## Pb4O7 in P-1, no. 2
HSE06 results
formation energy from the elements: -0.76 eV/atom

## Na2ZnSiSe4 in I-42m, no. 121
r2SCAN+rVV10 results
formation energy from the elements: -0.94 eV/atom

## Ag2CuPS4 in I-42m, no. 121
HSE06 results
formation energy from the elements: -0.27 eV/atom

## K3Zn6N5 in P63/mmc, no. 194
r2SCAN+rVV10 results
formation energy from the elements: 0.15 eV/atom

## V2O5 (vanadium(V) oxide) in P4122, no. 91
HSE06 results
formation energy from the elements: -2.36 eV/atom
observed: V2O5 (Pmmn): formation enthalpy -1556 kJ/mol (298 K)

## LiSrSb in Pnma, no. 62
r2SCAN+rVV10 results
formation energy from the elements: -1.14 eV/atom

## V4Ir in I4/m, no. 87
r2SCAN results
formation energy from the elements: -0.42 eV/atom

## UNTe in P4/nmm, no. 129
r2SCAN results
formation energy from the elements: -1.32 eV/atom

## TiZn2Al in P4/mmm, no. 123
r2SCAN results
formation energy from the elements: -0.36 eV/atom

## Li3Ta2VO6 in Cmcm
r2SCAN results
formation energy from the elements: -2.59 eV/atom

## Re2B in Fddd, no. 70
LDA results
formation energy from the elements: -0.20 eV/atom

## RbSrCl3 in R-3
r2SCAN+rVV10 results
formation energy from the elements: -2.63 eV/atom

## Sc4Pt7As6 in Im-3m, no. 229
r2SCAN results
formation energy from the elements: -0.80 eV/atom

## SrLaMnSbO6 in Pc, no. 7
r2SCAN+U results
formation energy from the elements: -2.73 eV/atom

## ordered Ga1.125Al0.875O3 in R3, no. 146
r2SCAN results
formation energy from the elements: -2.61 eV/atom

## Sn3I4Br2 in Fddd
r2SCAN+rVV10 results
formation energy from the elements: -0.60 eV/atom

## Sn2WO5 in C2/m, no. 12
HSE06 results
formation energy from the elements: -1.63 eV/atom

## SiSeS in P21/c
r2SCAN+rVV10 results
formation energy from the elements: -0.62 eV/atom

## K2LiVSe4 in Fddd, no. 70
r2SCAN+rVV10 results
formation energy from the elements: -1.22 eV/atom

## Hg3CdS4 in I-42m
r2SCAN+rVV10 results
formation energy from the elements: -0.34 eV/atom

## Mg4Rh7As6 in Im-3m, no. 229
r2SCAN results
formation energy from the elements: -0.71 eV/atom

## Li8Sr3Ca3Si4N12 in P2, no. 3
r2SCAN results
formation energy from the elements: -1.10 eV/atom

## CaCo2Pt10Sn3 in P4/mmm, no. 123
r2SCAN results
formation energy from the elements: -0.42 eV/atom

## Sb7P in R3m, no. 160
r2SCAN+D4 results
formation energy from the elements: 0.06 eV/atom